Simulation summary

Formula; Space group; System; Method; Remark; Result
Y4AuGaO; #11; Au_Ga^0, 28-atom cell; r2SCAN; -; "mean outward shift of the defect site's first shell of neighbours -0.036 Å; largest shift of a host atom 0.083 Å"
ZrSHBr; R3m; -; PET-OMat-S+D3(BJ) (machine-learned potential); -; energy of formation -1.41 eV per atom
CePtSi; #109; As_Si, 25% As; PBEsol; doubtful: the average over energy may be far from the value at the Fermi level itself, and can even change the other way; density of states within about 0.4 eV of the Fermi level 2.918 states/eV per atom
TaV2C2; #166; -; SCAN+rVV10; -; density of states within about 0.4 eV of the Fermi level 0.506 states/eV per atom